Computed values

Within DFT-HSE06, the Li-S pair (Li_Al–S_N) in wurtzite aluminum nitride [P6_3mc, hexagonal] (charge 0, spin 1/2, about Cs symmetry, nucleus: Al with 4 N at 1.89 to 1.90 Å, 2.82 Å from the atom with the most spin) (remark: the isotropic part lacks core polarization) is found to have a principal ²⁷Al hyperfine coupling of smallest magnitude of 6.00 MHz, an intermediate-magnitude principal value of the ²⁷Al hyperfine tensor of 6.00 MHz and a principal ²⁷Al hyperfine coupling of largest magnitude of 7.17 MHz.

The Zr-H pair (Zr_Al–H_i) in α-aluminum oxide (charge -2, spin 1, about C3 symmetry, nucleus: Al with 6 O at 1.84 to 1.98 Å, 4.77 Å from the atom with the most spin, mean of 3 alike) was studied in DFT-HSE06 (remark: the isotropic part lacks core polarization), where its principal ²⁷Al hyperfine coupling of smallest magnitude equals 4.41 MHz, its intermediate-magnitude principal value of the ²⁷Al hyperfine tensor equals 4.58 MHz and its principal ²⁷Al hyperfine coupling of largest magnitude equals 5.33 MHz.